The reaction Hf(NMe2)4 → HfC8H24N4(H)* (in which the surface's O-H bond parts, with what it took from the surface in brackets; Hf(NMe2)4 = tetrakis(dimethylamido)hafnium) at a full inhibitor layer of dichlorodimethylsilane (bound by SiMe2Cl2 + H* → SiC2H6Cl* + HCl; 3.3 per nm²) on amorphous HfO2 with 6.7×10¹⁴ OH/cm² (1.19 nm² cell, gas at 10 Pa) was studied in transition-state theory on HSE06-D3(BJ)//r2SCAN+rVV10 (remark: not checked against measurements; one patch of a glass that a learned potential made; with estimated vibrations), where its log10 k_fwd (k_fwd in s⁻¹, adsorbed reactant) at 250 °C equals 2.3.
The reaction Mo(NtBu)2(NMe2)2 → C12H29MoN4* + H* (by C-H scission; Mo(NtBu)2(NMe2)2 = bis(tert-butylimido)bis(dimethylamido)molybdenum) on bare (0001) face of cobalt (1.47 nm² cell, gas at 10 Pa) was studied in transition-state theory on optB88-vdW//r2SCAN+rVV10 (remark: r2SCAN+rVV10 missed its lab check on sticking probabilities; with estimated vibrations), where its log10 k_fwd (k_fwd in s⁻¹, adsorbed reactant) at 250 °C equals 6.7.
The reaction O-[C3H9Si]* + AlH3(NMe3) → O-AlH2(NMe3)* + [C3H9Si]H (AlH3(NMe3) = trihydrido(trimethylamine)aluminium) at a full inhibitor layer of (dimethylamino)trimethylsilane (bound by SiMe3(NMe2) + H* → SiC3H9* + C2H7N; 2.8 per nm²) on amorphous SiO2 with 4.1×10¹⁴ OH/cm² (1.45 nm² cell, gas at 10 Pa) was studied in transition-state theory on ωB97M-V//r2SCAN+rVV10 (remark: not checked against measurements; one patch of a glass that a learned potential made; the slab has a lower form; with estimated vibrations), where its log10 k_fwd (k_fwd in s⁻¹, adsorbed reactant) at 250 °C equals 1.8.
The reaction Al(iBu)3 → Al(iBu)2* + iBu* (Al(iBu)3 = triisobutylaluminium) at a full inhibitor layer of (dimethylamino)trimethylsilane (bound by SiMe3(NMe2) → SiC5H14N* + ½ H2; 2.0 per nm²) on bare (110) face of tungsten (1.48 nm² cell, gas at 10 Pa) was studied in transition-state theory on rev-vdW-DF2//r2SCAN+rVV10 (remark: not checked against measurements; from a constrained structure, not a true saddle; the inhibitors move aside, over an unknown barrier; with estimated vibrations), where its log10 k_fwd (k_fwd in s⁻¹, adsorbed reactant) at 250 °C equals -3.5.
Within transition-state theory on rev-vdW-DF2//r2SCAN+rVV10, the reaction [C5H7O2]* + Mo(cht)(CO)3 → [C5H7O2]Mo(cht)(CO)2* + CO (Mo(cht)(CO)3 = tricarbonyl(cycloheptatriene)molybdenum) at a full inhibitor layer of acetylacetone (enol) (bound by Hacac → C5H7O2* + ½ H2; 3.4 per nm²), less one molecule per cell, on pristine TiN(100) (1.78 nm² cell, gas at 10 Pa) (remark: not checked against measurements; a spectator ligand has slipped on or left its metal; with estimated vibrations) is found to have a log10 k_fwd (k_fwd in s⁻¹, adsorbed reactant) at 250 °C of -3.5.
The reaction [C2H5O]* + RuCp2 → C5H5* + [C2H5O]Ru(C5H5) (RuCp2 = bis(cyclopentadienyl)ruthenium) at a full inhibitor layer of ethanol (bound by EtOH → C2H5O* + ½ H2; 5.7 per nm²), less one molecule per cell, on bare (0001) face of ruthenium (1.57 nm² cell, gas at 10 Pa) was studied in transition-state theory on r2SCAN+rVV10 (remark: not checked against measurements; a lower path may exist; an inhibitor lifts off the surface, over an unknown barrier; from a constrained structure, not a true saddle; with estimated vibrations), where its log10 k_fwd (k_fwd in s⁻¹, adsorbed reactant) at 250 °C equals -3.9.
The reaction Hf(NMe2)4 → C8H23HfN4* + H* (by C-H scission; Hf(NMe2)4 = tetrakis(dimethylamido)hafnium) at a full inhibitor layer of bis(dimethylamino)dimethylsilane (bound by SiMe2(NMe2)2 + H* → SiC4H12N* + C2H7N; 1.9 per nm²) on disordered RuO2 adlayer on Ru(0001) with surface OH coverage of 3.8 per nm² (model of native RuOx on Ru) (1.57 nm² cell, gas at 10 Pa) was studied in transition-state theory on optB88-vdW//r2SCAN+rVV10 (remark: not checked against measurements; its electronic state is in doubt; one patch of a glass that a learned potential made; with estimated vibrations), where its log10 k_fwd (k_fwd in s⁻¹, adsorbed reactant) at 250 °C equals 3.6.
Within transition-state theory on HSE06-D3(BJ)//r2SCAN+rVV10, the reaction [C6H5O]* + HfCl4 → Cl* + [C6H5O]HfCl3 at a full inhibitor layer of phenol (bound by phenol → C6H5O* + H*; 1.7 per nm²), less one molecule per cell, on a-Si3N4 with an areal density of 4.3 per nm² for NH2 and 4.3 per nm² for NH (1.16 nm² cell, gas at 10 Pa) (remark: not checked against measurements; an unconfirmed saddle; its edge-sharing tetrahedra may be unusually reactive; one patch of a glass that a learned potential made; the slab has a lower form; with estimated vibrations) is found to have a log10 k_fwd (k_fwd in s⁻¹, adsorbed reactant) at 250 °C of -10.0.
Within transition-state theory on rev-vdW-DF2//r2SCAN+rVV10, the reaction [C8H17S]* + Ru(tmm)(CO)3 → [C8H17S]Ru(tmm)(CO)2* + CO (Ru(tmm)(CO)3 = tricarbonyl(trimethylenemethane)ruthenium) at a full inhibitor layer of 1-octanethiol (bound by OctSH → C8H17S* + ½ H2; 6.1 per nm²) on bare Cu(111) (1.48 nm² cell, gas at 10 Pa) (remark: not checked against measurements; from a constrained structure, not a true saddle; with estimated vibrations) is found to have a log10 k_fwd (k_fwd in s⁻¹, adsorbed reactant) at 250 °C of -78.6.
Within transition-state theory on HSE06-D3(BJ)//r2SCAN+rVV10, the reaction Si-H* + Hf(NEtMe)4 → Si-Hf(NEtMe)3* + HNEtMe (Hf(NEtMe)4 = tetrakis(ethylmethylamido)hafnium) on NH2- and H-passivated Si(100)-(2×1) with one of each on every dimer and the NH2 groups lined up on a single side of the row (1.18 nm² cell, gas at 10 Pa) (remark: r2SCAN+rVV10 missed its lab check on sticking probabilities; a lower path may exist; crowded by its periodic images; with estimated vibrations) is found to have a log10 k_fwd (k_fwd in s⁻¹, adsorbed reactant) at 250 °C of 3.3.